Computed values

- rhombohedral Mg3V2O8 in R-3m, No. 166, Ni dopant on a Mg site (Ni_{Mg}): r2SCAN with HSE06 band edges unpaired electron number in the q = +2 state 0.00, unpaired electron number in the q = +1 state 1, unpaired electron number in the q = 0 state 2, unpaired electron number in the q = -1 state 1
- hexagonal Sr2(NO3)(OH)3 in P-62m, No. 189, Sr vacancy (V_{Sr}): r2SCAN with HSE06 band edges unpaired electron number in the q = +1 state 1, unpaired electron number in the q = 0 state 0.00, unpaired electron number in the q = -1 state 1, unpaired electron number in the q = -2 state 0.00
- orthorhombic CsAsSe2 in Pbca, No. 61, F dopant on a Se site (F_{Se}), direct coordinates 0.14 0.03 0.42, Wyckoff symbol 8c: r2SCAN+rVV10 with HSE06 band edges unpaired electron number in the q = +1 state 0.00, unpaired electron number in the q = 0 state 1, unpaired electron number in the q = -1 state 0.00
- orthorhombic NbOF3 in Cmcm, No. 63, Ti dopant on a Nb site (Ti_{Nb}): r2SCAN+rVV10 with HSE06 band edges (remark: further charges may be stable) unpaired electron number in the q = 0 state 1, unpaired electron number in the q = -1 state 0.00